* H-terminated Si(100)-(2×1) (one H per dimer atom), etch step (*Si)2(*SiH)SiH + HCl(g) → (*Si)2SiHCl + *SiH2 (HCl breaking the Si-Si dimer bond; biaxially strained by -2%), 1.14 nm² cell: transition-state theory on rev-vdW-DF2//r2SCAN+rVV10 (remark: r2SCAN+rVV10 missed its lab check on barriers) log₁₀ of the barrier-crossing rate (s⁻¹ per free site) from the gas phase at 25 °C and 1 Torr -14.8, log₁₀ of the barrier-crossing rate (s⁻¹ per free site) from the gas phase at 250 °C and 1 Torr -7.1, log₁₀ of the barrier-crossing rate (s⁻¹ per free site) from the gas phase at 600 °C and 1 Torr -2.8, log10(k/s⁻¹) for barrier crossing from the adsorbed state at 25 °C -8.3